Computed values

* tetragonal Cu$_{2}$MgSnS$_{4}$ (I$\bar{4}$2m), carriers: holes, per-atom: 0.1: DFT (PBEsol) superconducting T$_{c}$ at 0.1 holes/atom 0.0 K, T$_{c}$ (anisotropic, 0.1 holes/atom) 0.0 K, electron-phonon coupling constant λ at a doping of 0.1 holes per atom 0.20, ħω_log at a doping level of 0.1 holes per atom 13.7 meV
* tetragonal Cu$_{2}$HgSiS$_{4}$ (I$\bar{4}$2m), carriers: holes, per-atom: 0.1: DFT (PBEsol) superconducting T$_{c}$ at 0.1 holes/atom 1.0 K, T$_{c}$ (anisotropic, 0.1 holes/atom) 1.3 K, electron-phonon coupling constant λ at a doping of 0.1 holes per atom 0.45, ħω_log at a doping level of 0.1 holes per atom 14.6 meV
* tetragonal ReAlGe (I4mm), carriers: holes, per-atom: 0.1: DFT (PBEsol) superconducting T$_{c}$ at 0.1 holes/atom 0.0 K, T$_{c}$ (anisotropic, 0.1 holes/atom) 0.2 K, electron-phonon coupling constant λ at a doping of 0.1 holes per atom 0.29, ħω_log at a doping level of 0.1 holes per atom 19.5 meV
* orthorhombic BiCuPdS$_{3}$ (P2$_{1}$2$_{1}$2$_{1}$), carriers: holes, per-atom: 0.1: DFT (PBEsol) superconducting T$_{c}$ at 0.1 holes/atom 1.0 K, T$_{c}$ (anisotropic, 0.1 holes/atom) 1.1 K, electron-phonon coupling constant λ at a doping of 0.1 holes per atom 0.47, ħω_log at a doping level of 0.1 holes per atom 11.4 meV